At the r2SCAN level, an O atom (bonded to 2 In, 1 Ga and 1 Zn; to 1 In, 1 Ga and 1 Zn without the defect; 2.95 Å from the defect) at an O vacancy holding one H (charge +1; as H on metal; the missing O was bonded to 1 In and 2 Ga; nearest metals Ga at 1.8 Å, Ga at 2.0 Å, In at 2.5 Å, In at 3.2 Å and Zn at 3.2 Å) in a-InGaZnO$_{4}$ (cooling rate 270 K/ps) (remark: not checked against measurements; a learned potential made the glass; includes a lasting rearrangement of the glass; without the cell's charged background, about 0.2 eV higher per unit of positive charge; with the core hole its sign may differ) shows an initial-state O 1s binding-energy shift (relative to its element's mean in the defect-free film) of 0.78 eV and an initial-state O 1s binding-energy shift (relative to the same atom without the defect) of 0.68 eV.